{"formula": "third transition state in the aqueous cleavage of the Si-B bond of Si(OH)3-BH3⁻ (a cluster model of boron-doped silicon) by F⁻", "case": "3 further explicit waters, etchant at 1 mol/L, dissociative path; at this point: Si-F forms", "xc": "ωB97M-V/SMD//B3LYP-D4", "remark": "continuum solvation is poor at so high a charge", "Wiberg bond index of the Si–B bond to the leaving group": 0.13, "IAO-derived charge of the silicon center [e]": 1.82, "leaving-boron IAO charge [e]": -0.34, "Wiberg bond order (WBO) of the forming silicon–fluorine bond": 0.16}